Compound & Space group & Method & Result & experiment \\
\hline
SnYb & P4/mmm, tetragonal & r2SCAN+rVV10 & mass per unit volume 9.36 g cm⁻³; E$_{coh}$ 3.62 eV per atom; DOS at the Fermi level 0.62 per eV per atom & - \\
Sr3As4 & Fdd2 & r2SCAN & mass per unit volume 4.64 g cm⁻³; formation energy with respect to competing phases -13 meV per atom; E$_{coh}$ 3.56 eV per atom & - \\
In$_3$LaS$_6$ & P2$_1$/m, monoclinic & r2SCAN+rVV10 & mass per unit volume 5.03 g cm⁻³; formation energy with respect to competing phases 18 meV per atom; E$_{coh}$ 4.25 eV per atom & In3LaS6 (orthorhombic, Pbam): density 4.1 g/cm³ (directly measured density) \\
Mn$_5$O$_{24}$P$_6$W & P1, triclinic & r2SCAN+U & mass per unit volume 3.74 g cm⁻³; formation energy with respect to competing phases 55 meV per atom & - \\
Pb$_2$SSe & R$\bar{3}$m, rhombohedral & r2SCAN+rVV10 & mass per unit volume 7.91 g cm⁻³; formation energy with respect to competing phases 4 meV per atom; E$_{coh}$ 3.66 eV per atom & - \\
GeSe & R$\bar{3}$m, rhombohedral & r2SCAN+rVV10 & mass per unit volume 5.30 g cm⁻³; formation energy with respect to competing phases -15 meV per atom; E$_{coh}$ 3.62 eV per atom & GeSe (Pnma): cohesive energy 642 kJ/mol (heats of formation); GeSe (orthorhombic, Pnma): density 5.6 g/cm³ (298 K) \\
Br$_3$KMg & P6$_3$/mmc, hexagonal & r2SCAN+rVV10 & mass per unit volume 3.39 g cm⁻³; E$_{coh}$ 3.24 eV per atom & - \\
MnScSn$_2$ & Pbam, orthorhombic & r2SCAN & mass per unit volume 6.67 g cm⁻³; formation energy with respect to competing phases -14 meV per atom; E$_{coh}$ 3.83 eV per atom; DOS at the Fermi level 0.50 per eV per atom & - \\
MnO$_6$SeSr & P312, trigonal & r2SCAN+U & mass per unit volume 4.67 g cm⁻³; formation energy with respect to competing phases 81 meV per atom & - \\
Ca$_2$O$_8$Ti$_3$ & C2/m, monoclinic & r2SCAN & mass per unit volume 3.66 g cm⁻³; formation energy with respect to competing phases 8 meV per atom; E$_{coh}$ 6.56 eV per atom & - \\
CaI$_4$Li$_2$ & C2/m, monoclinic & r2SCAN & mass per unit volume 3.60 g cm⁻³; formation energy with respect to competing phases 23 meV per atom; E$_{coh}$ 3.04 eV per atom & - \\
Br$_3$CaLi & P2$_1$/m, monoclinic & r2SCAN+rVV10 & mass per unit volume 3.29 g cm⁻³; formation energy with respect to competing phases 15 meV per atom; E$_{coh}$ 3.71 eV per atom & - \\
stibnite S$_3$Sb$_2$ & - & r2SCAN+rVV10 & mass per unit volume 4.56 g cm⁻³; formation energy with respect to competing phases -68 meV per atom; E$_{coh}$ 3.28 eV per atom & density 4.64 g/cm³ (288 to 298 K), cohesive energy 3.12 eV per atom (heats of formation) \\
Hg$_2$Se$_4$Sn & I$\bar{4}$, tetragonal & r2SCAN+rVV10 & mass per unit volume 7.05 g cm⁻³; formation energy with respect to competing phases 12 meV per atom; E$_{coh}$ 2.57 eV per atom & density 7.13 g/cm³ (thiogallate (defect chalcopyrite), calculated from lattice parameters, X-ray) \\
La3Ni2Sn3 & Cmcm & r2SCAN & mass per unit volume 7.34 g cm⁻³; formation energy with respect to competing phases 19 meV per atom; E$_{coh}$ 4.56 eV per atom; DOS at the Fermi level 0.42 per eV per atom & - \\
SnTe2 & P-3m1 & rev-vdW-DF2 & mass per unit volume 6.61 g cm⁻³; formation energy with respect to competing phases 70 meV per atom; DOS at the Fermi level 0.55 per eV per atom & - \\
SnSr$_2$ & Pnma, orthorhombic & r2SCAN & mass per unit volume 4.25 g cm⁻³; formation energy with respect to competing phases -65 meV per atom; E$_{coh}$ 3.04 eV per atom & density 4.29 g/cm³ (NiSiTi type, X-ray diffraction) \\
Br$_2$Cl$_2$Pu & Cmmm, orthorhombic & r2SCAN+D4 & mass per unit volume 4.90 g cm⁻³; formation energy with respect to competing phases 53 meV per atom & - \\
Bi$_3$O$_6$Y & R$\bar{3}$, rhombohedral & r2SCAN & mass per unit volume 7.79 g cm⁻³; formation energy with respect to competing phases 88 meV per atom; E$_{coh}$ 4.66 eV per atom & - \\
ErPdCu₄ & F4̄3m & r2SCAN & mass per unit volume 10.36 g cm⁻³; formation energy with respect to competing phases -23 meV per atom; DOS at the Fermi level 0.62 per eV per atom & - \\
Ga$_5$MnV & P4/mbm, tetragonal & r2SCAN & mass per unit volume 6.96 g cm⁻³; formation energy with respect to competing phases 53 meV per atom; E$_{coh}$ 3.34 eV per atom; DOS at the Fermi level 0.43 per eV per atom & - \\
Au$_2$Ni$_4$Si$_7$ & C2/m, monoclinic & r2SCAN & mass per unit volume 7.65 g cm⁻³; formation energy with respect to competing phases -3 meV per atom; E$_{coh}$ 4.81 eV per atom; DOS at the Fermi level 0.14 per eV per atom & - \\
Mn3Ga2Al2 & C2/m & r2SCAN & mass per unit volume 6.01 g cm⁻³; formation energy with respect to competing phases 37 meV per atom; E$_{coh}$ 3.45 eV per atom; DOS at the Fermi level 0.38 per eV per atom & - \\
BaMnGaF7 & C2/c & r2SCAN+U & mass per unit volume 4.92 g cm⁻³; formation energy with respect to competing phases -4 meV per atom & - \\